Calculated properties

HISS + one-dimensional multiphonon theory with HSE06 coupling predicts that C on N's site next to a vacancy of Al in wurtzite AlN (space group P63mc) (net spin 0 μB at charge 0 and 1 μB at charge -1, in a metastable form at charge -1) (remark: it has rearranged away from the named sites; one charge is never the lowest (negative U); the same atoms are lower as another defect; depends on where the coupling is taken; such values missed their lab check badly, and real capture can be far faster) has a direct multiphonon capture cross-section at 300 K (electron capture at charge 0) of 2e-17 cm². PBE0-D4//rev-vdW-DF2 predicts that the sublimation 1/2 Ga2(C5H10N)2(Me)4(s) → GaC7H16N(g) (C5H10N has SMILES [NH-]C1CCCC1) (molecular crystal, space group P21, hypothetical packing copied from the Al analogue) (remark: the same calculation in rev-vdW-DF2 missed its lab check on differences between like compounds) has a static sublimation energy (no vibrations) of 159.4 kJ/mol and a sublimation enthalpy at 298 K of 153.1 kJ/mol. TASK gives interstitial H near the interface of ZrO2/SiO2 on Si(001) (2.0 Å into the amorphous ZrO2 from interface 3, the second interface of SiO2 with ZrO2, bonded to 1 O at charge +1, bonded to 2 Zr at charge -1) (remark: one site in one model; not converged with the cell's size; its depth differs with its charge; the same calculation in HSE06 missed its lab check) a transition level above valence band of Si (+1/-1) of 0.09 eV. r2SCAN+rVV10 on rescaled rev-vdW-DF2 geometries predicts that Rh in place of one W atom 2.2 Å below the W(110) surface (remark: the same calculation in rev-vdW-DF2 missed its lab check on pure metals) has a substitution energy (Rh taken from solid Rh, W returned to solid W) of 0.94 eV and a segregation energy (from the like site 4.4 Å deep, negative if this site is favored) of -0.02 eV.